First-principles data

Crystal, Space group, Case, Method, Remark, Isotropic ⁹¹Zr hyperfine coupling a [MHz]
m-ZrO2, -, "(Y(Zr) + Y(Zr)) complex, charge -1, spin 1/2, about C1 symmetry, nucleus: Zr with 7 O at 2.06 to 2.24 Å, 2.12 Å from the atom with the most spin", HSE06, this charge is never the stable one; the isotropic part is numerically unsure by about 3 MHz; the isotropic part lacks core polarization, 12.4
ordered Hf0.5Zr0.5O2, "Pc, No. 7", "(Ta(Hf) + O(i)) complex, polar orthorhombic phase, Hf and Zr in alternate (001) planes, charge -2, spin 1/2, about C1 symmetry, nucleus: Zr with 7 O at 2.03 to 2.30 Å, 3.42 Å from the atom with the most spin", r²SCAN on HSE06 geometries, hardly checked against measurements for such a metal; the isotropic part is numerically unsure by about 3 MHz; the isotropic part lacks core polarization; in a test radical the isotropic part was over 25% off the all-electron value, -1.72